{"formula": "Cu3Sb0.125As0.875S4", "sg": "I-42m", "case": "random alloy", "xc": "HSE06", "band gap to the lowest conduction band at (0.5, 0.5, 0.5) on the Brillouin zone boundary [eV]": 0.94}
{"formula": "Ca8In3(010) slab", "sg": "P-1, No. 2", "case": "top layer a half-occupied layer of Ca, then In and 2 Ca and, on the other side, top layer a half-occupied layer of Ca, then Ca2In", "xc": "r2SCAN", "averaged surface energy E_surf [J/m²]": 0.70, "average of the principal surface stresses (mean of both faces, tension positive) [N/m]": 0.4}
{"formula": "AgRuO3", "sg": "R-3", "case": "(10-14) surface, ending in O over O and RuO, from the bulk band edges", "xc": "HSE06", "ionization potential [eV]": 6.6}
{"formula": "W0.143Pt0.857Se2", "sg": "P-3m1, No. 164", "case": "configurationally random alloy", "xc": "r2SCAN+rVV10", "formation energy from the elements [eV/atom]": -0.4}
{"formula": "MgTeO4", "sg": "P2/c, No. 13", "case": "magnesium self-interstitial", "xc": "HSE06", "remark": "further charges may be stable", "(0/2+) transition level above the valence band [eV]": 2.76, "(0/2+) transition level below the conduction band [eV]": 0.86}
{"formula": "ZrO2", "sg": "Pca21", "case": "interstitial Co", "xc": "HSE06", "(0/+) donor level above the valence band [eV]": 4.21, "(0/+) donor level below the conduction band [eV]": 1.30, "(-/0) acceptor level above the valence band [eV]": 5.18, "(-/0) acceptor level below the conduction band [eV]": 0.32}
{"formula": "ordered In0.5Ga1.5O3", "sg": "P-1, No. 2", "case": "magnesium-for-indium substitution", "xc": "HSE06", "remark": "further charges may be stable", "(-/0) acceptor level above the valence band [eV]": 0.87, "(-/0) acceptor level below the conduction band [eV]": 2.89}
{"formula": "ZrP2O7", "sg": "Pnnm", "case": "Al on Zr's site, in the growth that favours it most", "xc": "r2SCAN with HSE06 band edges", "remark": "further charges may be stable; The perfect crystal gains by a distortion that a defect or a carrier set off in another calculation, so it is probably unstable at 0 K, and these numbers are for the undistorted form", "charge-state 0 formation energy (EF at the VB maximum) [eV]": 1.90, "charge-state -1 formation energy (EF at the VB maximum) [eV]": 3.85}
{"formula": "Zr5Ga3(10-11) slab", "sg": "P63/mcm, No. 193", "case": "top layer a half-occupied layer of Zr, then Ga, Zr, ZrGa, Zr, Ga and 2 Zr", "xc": "r2SCAN", "surface energy γ [J/m²]": 1.9}
{"formula": "cubic perovskite rubidium nickel fluoride(100) slab", "case": "top layer RbF, then NiF2, from the bulk band edges", "xc": "HSE06", "ionization potential [eV]": 6.3}
{"formula": "diphosphorus trisulfide", "sg": "Pmn21, No. 31", "xc": "r2SCAN+rVV10", "area-normalized exfoliation energy [meV/Å²]": 12.2, "exfoliation energy [meV/atom]": 58, "exfoliation energy E_exf referenced to a more stable stacking sequence [meV/Å²]": 12.8, "single-layer ionisation potential [eV]": 6.31}
{"formula": "La2MgCu2(100) slab", "sg": "P4/mbm, No. 127", "case": "top layer a half-occupied layer of Mg, then Cu", "xc": "r2SCAN", "half the trace of the surface stress tensor (tensile positive) [N/m]": 0.4}
{"formula": "r-TiAl2(101) slab", "case": "top layer Al, then Al, Al and Ti", "xc": "r2SCAN", "surface energy γ [J/m²]": 2.0}
{"formula": "tetragonal strontium magnesium molybdate", "case": "praseodymium-for-strontium substitution", "xc": "r2SCAN with HSE06 band edges", "remark": "further charges may be stable; Its formation energy is below zero at every Fermi level, so either the crystal takes up this defect in bulk, or a competing phase that would limit it isn't listed", "emission linewidth at 300 K for hole capture by the 0 charge state [eV]": 0.61}
{"formula": "SrAgTeF(101) slab", "sg": "P4/nmm, No. 129", "case": "top layer Sr, then AgF, from the bulk band edges", "xc": "HSE06", "EA [eV]": 1.4}
{"formula": "Zr5Sn3B(0001) slab", "sg": "P63/mcm, No. 193", "case": "top layer a half-occupied layer of Zr2B, then Zr3Sn3", "xc": "r2SCAN", "shift of the outer Zr atoms toward the vacuum, relative to the slab midplane [angstrom]": -0.11, "shift of the outer B atoms toward the vacuum, relative to the slab midplane [angstrom]": -0.99}
{"formula": "EuPd2P2(001) slab", "sg": "I4/mmm, No. 139", "case": "top layer P, then Eu and, on the other side, top layer 2 Pd, then P", "xc": "r2SCAN", "averaged surface energy E_surf [J/m²]": 1.01, "average of the principal surface stresses (mean of both faces, tension positive) [N/m]": 1.0}
{"formula": "gallium arsenide", "sg": "F-43m, No. 216", "case": "silver interstitial migration, zinc-blende, 1+ charge state", "xc": "HSE06", "E_mig for 3D diffusion [eV]": 0.33}
{"formula": "CdBe4Te5(1110) slab", "sg": "I-4m2, No. 119", "case": "top layer Te, then CdBe4Te3, from the bulk band edges", "xc": "HSE06", "EA [eV]": 2.9}
{"formula": "K3Al2As3", "sg": "P21/m, No. 11", "case": "arsenic vacancy defect, reduced coordinates (0.67, 0.25, 0.26), position 2e", "xc": "r2SCAN+rVV10 with HSE06 band edges", "emission linewidth at 300 K for hole capture by the 0 charge state [eV]": 0.35}
{"formula": "KNaSmTaO5", "sg": "P4/nmm, No. 129", "case": "barium-for-potassium substitution", "xc": "r2SCAN with HSE06 band edges", "remark": "further charges may be stable", "no. of unpaired e⁻ (charge +1)": 0.00, "no. of unpaired e⁻ (charge 0)": 1}
{"formula": "Y3Co(100) slab", "sg": "Pnma, No. 62", "case": "top layer 2 Y, then Co", "xc": "r2SCAN", "sphere-integrated magnetic moment of the topmost cobalt atoms [μB]": 0.74}
{"formula": "Sr2YAg5S6", "sg": "C2/m, No. 12", "case": "sulfur vacancy defect, Wyckoff position 4i (0.16, 0, 0.11)", "xc": "r2SCAN with HSE06 band edges", "(0/2+) transition level above the valence band [eV]": 0.53, "(0/2+) transition level below the conduction band [eV]": 1.76, "(-/0) acceptor level above the valence band [eV]": 2.28, "(-/0) acceptor level below the conduction band [eV]": 0.01}
{"formula": "Nb2NiRuSn2", "sg": "I-42d, No. 122", "case": "nickel vacancy defect, growth conditions most conducive to defect formation", "xc": "r2SCAN with HSE06 band edges", "charge-state 0 formation energy (EF at the VB maximum) [eV]": 1.92}
{"formula": "In2TeSe4", "sg": "I4/m, No. 87", "case": "tellurium self-interstitial", "xc": "r2SCAN+rVV10 with HSE06 band edges", "ZPL of the conduction-band-to-defect transition (initial charge state +1) [eV]": 1.15, "lattice reorganization energy λ (e⁻ capture, initial q = +1) [eV]": 0.95}
{"formula": "CsMgH3", "sg": "R-3m, No. 166", "case": "strontium-for-cesium substitution, Wyckoff position 6c at (0, 0, 0.21), chemical potentials set by the host's decomposition phases", "xc": "r2SCAN with HSE06 band edges", "remark": "further charges may be stable", "defect formation energy E^f for a mid-gap Fermi level [eV]": -0.16}
{"formula": "platinum diselenide(0001) slab", "sg": "R-3m, No. 166", "case": "top layer Se, then Pt, from the bulk band edges", "xc": "HSE06", "ionization potential [eV]": 5.4}
{"formula": "LuBi3O6", "sg": "R-3, No. 148", "case": "bismuth-on-lutetium antisite defect, on the 3a site, fractional coordinates 0, 0, 0", "xc": "HSE06", "remark": "further charges may be stable", "(0/2+) transition level above the valence band [eV]": 1.29, "(0/2+) transition level below the conduction band [eV]": 2.16}
{"formula": "PaHfSe4", "sg": "C2/m, No. 12", "xc": "r2SCAN+rVV10", "volume [A^3/atom]": 28}
{"formula": "V2Ru3Zn", "sg": "P4/mmm, No. 123", "case": "neutral ruthenium vacancy defect, 1c site (0.5, 0.5, 0), under Ru-rich conditions", "xc": "r2SCAN", "defect formation energy [eV]": 1.9}
{"formula": "Ca2ZrO4", "sg": "Pbam", "case": "Ca migration by the vacancy mechanism, charge: 2, path: the easiest", "xc": "r2SCAN on a learned potential's paths", "activation energy for migration [eV]": 0.63}
{"formula": "ferroelectric LiNbO3", "sg": "R3c", "case": "Cl on O's site", "xc": "r2SCAN with HSE06 band edges", "remark": "further charges may be stable", "no-phonon line energy for hole trapping by the defect in charge state 0 [eV]": 4.31, "reorganisation energy λ for hole capture by a centre of charge 0 [eV]": 0.74, "⟨ħω⟩ (h⁺ capture, initial q = 0) [meV]": 83, "Huang–Rhys factor S (lower bound, hole capture, q = 0)": 8.9, "classical barrier ΔEb for non-radiative hole capture in the 0 charge state [eV]": 4.31, "luminescence band maximum for radiative capture of a hole by the defect with charge 0 [eV]": 3.57}